Calculated properties

| Compound | Theory | Remark | Reaction free energy with each gas at 1 bar (300 °C) [eV] | Reaction free energy with each gas at 1 bar (400 °C) [eV] |
|---|---|---|---|---|
| the reaction Ni(PF3)4(g) + 2 SiHCl3(g) + 2 H2(g) → NiSi2(s) + 4 PF3(g) + 6 HCl(g) | rev-vdW-DF2 | this method missed its lab check, putting depositions too far uphill | 0.66 | -0.08 |